| formula | symmetry | system | theory | remark | E_vac − E_VBM [eV] |
|---|---|---|---|---|---|
| monoclinic YbTaO4(0 1 0) surface | P2/c, no. 13 | thickness t = 10.7 Å | r²SCAN | 4f levels left out | 8.05 |
| triclinic KHSe3(1 0 0) surface | P-1, no. 2 | thickness t = 12.6 Å | BEEF-vdW | - | 4.95 |
| cubic FrTlCl3(1 1 0) surface | Fm-3m, no. 225 | thickness t = 7.8 Å | r2SCAN+D4 | - | 6.74 |
| SrAuAs | P-6m2 | (11-20) surface, 4.4 Å film | HSE | doubtful: this k-mesh is coarse for a metal | 3.36 |
| monoclinic Cs5H4Br(1 0 0) surface | C2/m, no. 12 | thickness t = 13.2 Å | HSEsol | - | 3.60 |
| tetragonal KLi2F3(1 0 0) surface | I4/mmm, no. 139 | thickness t = 5.6 Å | vdW-DF2 | - | 7.52 |
| monoclinic Sn2GeSi(0 1 0) surface | Pm, no. 6 | slab thickness 6.4 Å, H-passivated | HSE | - | 5.34 |
| monoclinic ZnSb2(0 0 1) surface | P2_1/c, no. 14 | thickness t = 12.9 Å | GGA-PBEsol | - | 4.82 |
| hexagonal LiO(11-20) surface | P-6m2, no. 187 | thickness t = 9.3 Å | HSE | - | 4.87 |
| Mg2ZnN2 | C2/m | (100) surface, 9.3 Å film | HSE | - | 5.19 |
| monoclinic AsS2 | C2, no. 5 | 2D sheet, 2 layers thick | r2SCAN+D3(BJ) | doubtful: the cells may differ in a second way, such as a distortion that only some of them made, so their differences needn't come from the stated change | 5.74 |
| orthorhombic GaAl3BAs5(0 1 0) surface | Imm2, no. 44 | thickness t = 7.7 Å | GGA-PBEsol | - | 4.94 |
| rhombohedral Pb3CdTe4(11-20) surface | R-3m, no. 166 | thickness t = 4.5 Å | r²SCAN | - | 5.09 |
| monoclinic Na2Li2NpO5(0 1 0) surface | Cm, no. 8 | thickness t = 4.5 Å | r²SCAN | - | 4.05 |
| rhombohedral In2Al3P3Sb2(11-20) surface | R3m, no. 160 | thickness t = 6.2 Å | HSE | - | 5.39 |
| monoclinic LaInO3(0 1 0) surface | P2_1/m, no. 11 | thickness t = 6.1 Å | HSE | - | 6.03 |
| monoclinic CsInBr2(0 0 1) surface | C2/c, no. 15 | thickness t = 10.0 Å | r²SCAN | - | 4.52 |
| hexagonal Li3As(0001) surface | P6_3/mmc, no. 194 | thickness t = 15.6 Å | HSE | - | 3.29 |
| trigonal Zr3S5Te | P31m, no. 157 | 2D sheet, 1-layer-thick film | MGGAC | - | 6.65 |
| KScSeTe | R3m | (11-20) surface, 8.2 Å film | GGA-PBEsol | - | 4.52 |
| K2SiH6 | P-3m1 | (11-20) surface, 5.3 Å film | HSE | - | 4.05 |
| tetragonal Cs2MgCl4(1 0 0) surface | I4/mmm, no. 139 | thickness t = 7.6 Å | r²SCAN | - | 5.83 |
| monoclinic CrPS4 | C2/m, no. 12 | 2D sheet, 1-layer-thick film | HSE | - | 6.64 |
| ScPS4 | - | neutral S vacancy (site 4 of 4) in a sheet, 36-atom cell | r²SCAN | doubtful | 6.38 |